DFT results

Within r2SCAN+D3(BJ), CuAgAl₂C₂O₂Cl₈ (P1, No. 1) (+0.75% [010] uniaxial strain) is found to have a lowest ω_opt(Γ) (< 0 if imaginary) of 28.31 cm^-1.
Within LDA, KMgBi (P4/nmm, No. 129) is found to have a lowest ω_opt(Γ) (< 0 if imaginary) of 54.58 cm^-1.
Si₇C (Amm2, No. 38) (shear strain of +2.25% between the [100] and [001] directions) was studied in Tersoff (force field), where its lowest ω_opt(Γ) (< 0 if imaginary) equals 180.7 cm^-1.
Within PBEsol, cerium oxyselenide (Ce₂O₂Se) (P3̄m1, No. 164) (constrained to the Yb₂O₂Se lattice) is found to have a lowest ω_opt(Γ) (< 0 if imaginary) of 122.9 cm^-1.
Y₂PtP (Amm2, No. 38) was studied in PBEsol, where its lowest ω_opt(Γ) (< 0 if imaginary) equals 107.6 cm^-1, its λep equals 0.328 and its electron mean free path (EMFP) at 300 K equals 6.950 nm.
RuCu (Pmma) was studied in SevenNet-l3i5 (machine-learned potential), where its lowest ω_opt(Γ) (< 0 if imaginary) equals 48.09 cm^-1.
Within r2SCAN+D3(BJ), Nb₂OSe₃ (P3m1, No. 156) is found to have a lowest ω_opt(Γ) (< 0 if imaginary) of -586.5 cm^-1.
Within r2SCAN, Mg₅ZnS₃Se₃ (R3, No. 146) is found to have a lowest ω_opt(Γ) (< 0 if imaginary) of 69.71 cm^-1.